DFT results

- WNbSe4 in P-6m2, Sb atom occupying a W lattice site, 1 in 4: PBE (remark: doubtful: the cells may differ in a second way, such as a distortion that only some of them made, so their differences needn't come from the stated change) D(E) averaged from about 0.4 eV below to about 0.4 eV above EF 0.496 states/eV per atom
- NbTa2C3 in P-3m1, neutral Nb-site vacancy, 24-atom cell: r2SCAN D(E) averaged from about 0.4 eV below to about 0.4 eV above EF 0.264 states/eV per atom
- AlLiPI in R3m, Zn atom occupying a Li lattice site, 14.3% Zn: PBE D(E) averaged from about 0.4 eV below to about 0.4 eV above EF 0.188 states/eV per atom
- Ti6NbMoCo16 in I-42m: PBE D(E) averaged from about 0.4 eV below to about 0.4 eV above EF 1.473 states/eV per atom, electron spin polarization in an energy window around EF -8.43 %, maximum site-projected spin moment 0.316 Bohr magnetons
- SrSi2 in R-3m: PBEsol D(E) averaged from about 0.4 eV below to about 0.4 eV above EF 0.226 states/eV per atom
- TiMo2 in Fmmm, Zr substituting for Ti, 25% Zr: revPBE D(E) averaged from about 0.4 eV below to about 0.4 eV above EF 0.942 states/eV per atom
- Ga2Ba in P4/nmm, Sn atom occupying a Ga lattice site (site 2 of 2), 1 in 16: PBE D(E) averaged from about 0.4 eV below to about 0.4 eV above EF 0.322 states/eV per atom
- ZrCo2 in Fd-3m, Hf substituting for Zr, 25% Hf: PBE D(E) averaged from about 0.4 eV below to about 0.4 eV above EF 1.247 states/eV per atom
- TiN, O atom occupying a N lattice site, 1 in 16: r2SCAN D(E) averaged from about 0.4 eV below to about 0.4 eV above EF 0.405 states/eV per atom
- MoTiS4 in P-6m2, neutral antisite Mo on the S sublattice (next to 3 Mo), 24-atom cell: GFN1-xTB (tight binding) (remark: doubtful: it relaxed to a cell whose proportions differ from the given one's by over 8%) D(E) averaged from about 0.4 eV below to about 0.4 eV above EF 0.526 states/eV per atom
- W3TaSe8 in Pmm2, Bi atom occupying a Se lattice site (site 2 of 4), 6.25% Bi: PBE+D3(BJ) D(E) averaged from about 0.4 eV below to about 0.4 eV above EF 0.247 states/eV per atom
- InAgAu3 in P3m1, neutral antisite Au on the Ag sublattice, 30-atom cell: PBEsol (remark: doubtful) D(E) averaged from about 0.4 eV below to about 0.4 eV above EF 0.311 states/eV per atom